Crystal  Space group  Case  Theory  Remark  Result
HfO2  Pca21  Si on Hf's site next to Zr on Hf's site, charge -1, spin 1/2, about C1 symmetry, nucleus: O with 1 Si at 1.68 Å and 2 Hf at 2.17 to 2.22 Å, 1.68 Å from the atom with the most spin  r²SCAN on HSE06 geometries  the electron may be partly the host's own  spin density integrated over the atom's Voronoi cell 0.063 electrons
step CH3OH* → CH3O* + H* on DMBD-precovered Ru(10-15) (1.2 DMBD/nm²)  -  1.69 nm² cell, dmbd: 2,3-dimethylbutadiene  rev-vdW-DF2  this method missed its lab check on clean surfaces' barriers  ETS − EIS, with the adsorbed reactant as initial state 0.42 eV; reverse barrier referenced to the products adsorbed separately 1.38 eV
excess oxygen atom in a-Cu50Zr50  -  single cell, most stable site, Zr neighbors at 2.18, 2.23, 2.28, 2.34, 2.36, 2.49 Å  DFT-r2SCAN  a learned potential made the glass  vibrational frequency ν_min of O (lowest of 3 modes, fixed host) 287 1/cm; partial-Hessian vibrational frequency (only the O atom displaced, middle of three modes) 351 1/cm; ν_max of the three O modes (host fixed) 443 1/cm
cubic RuSi  Pm-3m, cubic  uniaxial strain ⊥ (111), zero transverse strain  DFT-r2SCAN  past the first instability in r2SCAN  true stress at 45% tensile strain 33.6 GPa; true stress at 48% tensile strain 33.6 GPa; true stress at 51% tensile strain 33.7 GPa; true stress at 54% tensile strain 33.7 GPa; true stress at 57% tensile strain 33.7 GPa; true stress at 60% tensile strain 33.7 GPa
reaction Cu(hfac)2(g) + 2 Al(CH3CH(CH2)CH3)3(g) → CuAl2(s) + 3/2 CF3CHCHC(CF3)O(g) + 6 CH3C(CH2)CH3(g) + 5/2 CO(g) + H2(g) + 3 HF(g)  -  hfac: hexafluoroacetylacetonate  ωB97M(2) with measured sublimation enthalpies and rev-vdW-DF2's formation energy of the solid  the same calculation in ωB97M-V missed its lab check  reaction enthalpy at 298 K 3.15 eV
polar orthorhombic (Pca21) Hf0.5Zr0.5O2  -  (011) film at -3% biaxial strain, one quasi-random Hf16Zr16O64 cell  r²SCAN+rVV10  -  average polar distortion amplitude per anion, measured from the fluorite positions 0.299 Å
one Br atom on suspended single-layer hexagonal BN containing a one-ring (six-atom) vacancy with 6 edge atoms each passivated by a single H  -  saddle-point configuration for penetration  rev-vdW-DF2 on r²SCAN+rVV10 geometries  -  total spin magnetic moment 1 Bohr magnetons
non-crystalline Ta45Si30C25  -  generated by melt quenching  DFT-PBEsol  some light atoms bonded to each other; a learned potential made the glass  dens. 11.2 g/cm^3